When ordered Rb2S0.5Se0.5(11-20) [R-3m, #166] (d_slab = 11.0 Å) is calculated with PBEsol+D3, the electron affinity is 1.82 eV.
When Ge_Al in intermetallic CoAl2 [P4/mmm, #123] (1 in every 16 substituted) is calculated with GGA-PBEsol, the density of states within about 0.4 eV of the Fermi level is 0.472 states/eV per atom.